DFT results

Crystal; Case; Functional; Remark; Barrier to jump into a neighbouring Cu vacancy [eV]
Rh_Cu in a-Cu50Zr50; mean of the per-site values; DFT (r2SCAN); "not checked against measurements; a learned potential made the glass; some hops end in hardly any well; sites were chosen for an easy hop of the host's atom"; 0.86
Ta_Cu in a-Cu50Ta50; mean of the per-site values; RPBE on r²SCAN geometries; "not checked against measurements; a learned potential made the glass; only 1 site gave a value; sites were chosen for an easy hop of the host's atom"; 0.59
Mo_Cu in a-Cu50Zr50; mean of the per-site values; RPBE on r²SCAN geometries; "not checked against measurements; a learned potential made the glass; some hops end in hardly any well; only 2 sites gave a value; sites were chosen for an easy hop of the host's atom"; 0.88
Mg on Cu's site in amorphous Cu50Ta50; mean over sites; RPBE on r²SCAN geometries; "not checked against measurements; a learned potential made the glass; only 1 site gave a value; sites were chosen for an easy hop of the host's atom"; 0.72